Simulation summary

Q: What does PBE0-D3(BJ)//ωB97X-D3(BJ) give for gaseous BOF (name: fluorooxoboron) (remark: not checked against measurements)?
A: The IP_vert is 13.36 eV and the adiabatic ionisation energy is 12.89 eV.

Q: What does ωB97M-V//ωB97X-D3(BJ) give for gaseous Sc(SH)3 (name: tris(sulfanyl)scandium) (remark: not checked against measurements)?
A: The IP_vert is 10.03 eV, the adiabatic ionisation energy is 9.06 eV, the EA_v is 1.24 eV, the adiabatic electron affinity is 1.59 eV and the E(neutral) − E(anion) at the anion's equilibrium geometry is 1.83 eV.

Q: What does B2GP-PLYP-D3(BJ)//ωB97X-D3(BJ) give for gaseous AlMe2(iBu) (name: isobutyldimethylaluminium)?
A: The IP_vert is 9.07 eV and the adiabatic ionisation energy is 8.18 eV.

Task: estimate the r2SCAN-D4//ωB97X-D3(BJ) result for gaseous TaH2Cl2 (name: dichlorodihydridotantalum) (remark: not checked against measurements).
Answer: IP_vert 7.90 eV, adiabatic ionisation energy 7.65 eV, EA_v 1.10 eV, adiabatic electron affinity 1.37 eV and E(neutral) − E(anion) at the anion's equilibrium geometry 1.81 eV

Q: What does r2SCAN-D4//ωB97X-D3(BJ) give for gaseous Si(allyl)H3 (name: (allyl)silane) (remark: not checked against measurements)?
A: The IP_vert is 9.18 eV and the adiabatic ionisation energy is 8.59 eV.

Task: estimate the ωB97M-V//ωB97X-D3(BJ) result for gaseous PtOBr2 (name: dibromooxoplatinum) (remark: not checked against measurements; a ground state's spin is unsure; spin-contaminated; lacks the spin-orbit correction).
Answer: IP_vert 10.17 eV

Task: estimate the PBE0-D3(BJ)//ωB97X-D3(BJ) result for gaseous AlHCl (name: chlorohydridoaluminium) (remark: not checked against measurements).
Answer: IP_vert 8.39 eV, EA_v 1.07 eV, adiabatic electron affinity 1.49 eV and E(neutral) − E(anion) at the anion's equilibrium geometry 1.84 eV

Q: What does PBE0-D3(BJ)//ωB97X-D3(BJ) give for gaseous ZrH(NHMe)3 (name: hydridotris(methylamido)zirconium) (remark: not checked against measurements)?
A: The IP_vert is 8.09 eV and the adiabatic ionisation energy is 7.53 eV.